Calculations on rhombohedral Rb2Ge2O3 (R-3m) with r²SCAN+rVV10 yield a formation energy of -1.6 eV/atom.

With r2SCAN, we obtain for rhombohedral lutetium iron silicide (Lu2Fe3Si) (R-3m) a computed band gap of 0.0 eV.